First-principles data

At the PBEsol level, a 5-atom W cluster on bare monoclinic WO3(001) (lowest form found, unreacted with the surface) (remark: the same calculation in r2SCAN+rVV10 missed its lab check; may include a change of the surface itself; includes a change of depth between the clusters; rests on an intact structure that is metastable against reacting with the surface) shows an energy to split into adsorbed clusters of 3 and 2 atoms of -0.02 eV.

According to rev-vdW-DF2, Pd_5 on α-cristobalite SiO$_2$(101) with 4.9 F/nm² (lowest form found, unreacted with the surface) (remark: the same calculation in r2SCAN+rVV10 missed its lab check; includes a change of depth between the clusters) has an energy to split into adsorbed clusters of 3 and 2 atoms of 3.33 eV.